Relaxed structures from a DFT study of the aqueous cleavage of the Al-O bond of AlF2(H2O)-OAl(OH)2(H2O) (a cluster model of Al2O3) by acid hydrolysis with H3O⁺; 3 further explicit waters, hydrolysis

They can include metastable forms and fragments. Learned potentials proposed many of the starting structures.

The products' complex (2 Al, 2 F, 15 H and 9 O atoms, charge +1, singlet), relaxed in B3LYP-D4 in a continuum of water:
28
pbc="F F F"
O 1.229 3.405 -1.683
Al 1.078 1.745 -1.118
O 1.753 1.161 0.434
O -0.61 2.1 -0.166
O 0.28 0.469 -2.083
Al -0.994 -1.53 1.033
O -2.94 -1.875 1.054
F -1.374 0.173 1.358
F -0.735 -3.253 0.946
O -1 -1.739 3.018
O -1.064 -1.307 -0.875
O 0.872 -1.149 1.029
O 2.814 1.41 -2.114
H 0.575 4.037 -1.357
H 2.717 1.107 0.485
H -1.358 2.389 -0.713
H -0.949 1.367 0.42
H -3.555 -1.169 0.794
H -3.273 -2.701 0.666
H -0.772 -0.963 3.555
H -0.497 -2.486 3.381
H 0.795 0.061 -2.792
H -1.936 -1.338 -1.297
H -0.512 -0.579 -1.365
H 1.236 -0.208 0.796
H 1.453 -1.801 0.608
H 3.492 2.104 -2.048
H 3.274 0.567 -1.965

The reactants' complex (2 Al, 2 F, 15 H and 9 O atoms, charge +1, singlet), relaxed in B3LYP-D4 in a continuum of water:
28
pbc="F F F"
O -0.768 -2.142 -2.791
Al -0.634 -0.782 -1.696
O -1.179 0.89 -2.009
O 1.192 -0.303 -2.346
O 0.147 -0.816 -0.035
Al 0.99 0.556 0.963
O 2.078 -0.756 1.968
F -0.202 0.459 2.265
F 2.327 0.66 -0.203
O -0.022 1.927 0.038
O 1.862 2.016 1.959
O -2.358 -1.289 -0.911
O -2.701 -0.184 1.45
H 2.824 2.122 1.874
H -2.133 1.042 -1.972
H 1.249 0.252 -3.14
H 1.761 0.12 -1.651
H 1.631 -1.315 2.626
H 2.677 -1.336 1.469
H 0.455 2.744 -0.175
H -0.519 1.634 -0.807
H -0.264 -1.462 0.56
H -0.016 -2.301 -3.377
H 1.649 2.12 2.902
H -1.808 0.039 1.801
H -2.581 -2.233 -0.894
H -2.545 -0.915 0.007
H -3.113 -0.746 2.125
